{"compound": "amorphous Ga-Zn mixed oxide with a molar Ga-to-Zn ratio of 1:5", "system": "Zn atom (bonded to 4 O at 1.96 to 2.09 Å), defect-free, quenched sample 7", "method": "LAK on r2SCAN geometries", "remark": "such values missed their lab check; a learned potential made the glass", "C_Q(⁶⁷Zn) [MHz]": 18.9}
{"compound": "amorphous Ga-Zn mixed oxide with a molar Ga-to-Zn ratio of 2:1", "system": "Zn atom (bonded to 5 O; to 6 O without the defect; 3.55 Å from the defect) at interstitial H (charge +1; as a hydroxyl; nearest metals Ga at 2.4 Å, Ga at 2.5 Å, Zn at 2.5 Å, Ga at 2.6 Å and Ga at 3.4 Å)", "method": "HSE06 on r2SCAN geometries", "remark": "such values missed their lab check; a learned potential made the glass; includes a lasting rearrangement of the glass", "C_Q(⁶⁷Zn) [MHz]": -21.4}